Computed values

When rhombohedral magnesium nickel iron oxide (MgNiFe4O8) (space group R3m) is calculated with DFT-HSE06, the sizes of the largest moments within atomic spheres (Fe) is 4.01 μB, the sizes of the largest moments within atomic spheres (Ni) is 1.70 μB and the sizes of the largest moments within atomic spheres (O) is 0.33 μB.

We ran DFT-HSE06 on monoclinic cesium copper indium chloride (CsCuInCl6) (space group C2) and found that its sizes of the largest moments within atomic spheres (Cu) is 0.67 μB.

When cubic lanthanum uranium oxide (La2U2O7) (space group Fd-3m) is calculated with DFT-HSE06, the sizes of the largest moments within atomic spheres (U) is 1.65 μB.

When Ba4CoTi2O10 (space group Cmce) is calculated with DFT-HSE06, the sizes of the largest moments within atomic spheres (Co) is 1.02 μB.

When monoclinic strontium chromium oxide (SrCr2O4) (space group P21/m) is calculated with DFT-HSE06, the sizes of the largest moments within atomic spheres (Cr) is 2.46 μB.

When rhombohedral cesium zinc rhodium fluoride (Cs2Zn3RhF12) (space group R-3m) is calculated with DFT-HSE06, the sizes of the largest moments within atomic spheres (Rh) is 0.63 μB.

When Ag3Ni3PtO8 (space group C2/m) is calculated with DFT-HSE06, the sizes of the largest moments within atomic spheres (Ni) is 1.26 μB and the sizes of the largest moments within atomic spheres (O) is 0.15 μB.

We ran DFT-HSE06 on tetragonal cerium niobium oxide (CeNbO4) (space group I41/a) and found that its sizes of the largest moments within atomic spheres (Ce) is 0.95 μB.

We ran DFT-HSE06 on TcOCl2 (space group C2/m) and found that its sizes of the largest moments within atomic spheres (Tc) is 1.23 μB.

We ran DFT-HSE06 on Ba4CaMn2O9 (space group P321) and found that its sizes of the largest moments within atomic spheres (Mn) is 2.63 μB.

We ran DFT-HSE06 on monoclinic NaCo2(SeO4)2(OH)·H2O (space group Cm) and found that its sizes of the largest moments within atomic spheres (Co) is 2.61 μB.

We ran DFT-HSE06 on triclinic lanthanum nickel rhenium oxide (La5NiRe3O16) (space group P-1) and found that its sizes of the largest moments within atomic spheres (Ni) is 1.71 μB and its sizes of the largest moments within atomic spheres (Re) is 0.86 μB.